Simulation summary

Task: estimate the LDA result for zirconium tetrachloride (P2/c) ((010) plane strained biaxially by +1.2%).
Answer: calculated lowest direct bandgap 3.467 eV

Q: What does PBE+D3(BJ) give for zinc-blende AlP (F-43m) (+0.8% biaxial strain in the (001) plane)?
A: The lowest optical-branch frequency at the BZ center (negative for an imaginary mode) is 441.3 1/cm.

Task: estimate the LDA result for Ta3Al2C3Si2 (R3m) ((10-10) plane strained biaxially by +0.75%).
Answer: calculated band gap 0.00 eV

Q: What does MACE-MPA-0 (machine-learned potential) give for LiC (Immm)?
A: The lowest optical-branch frequency at the BZ center (negative for an imaginary mode) is 259.9 1/cm.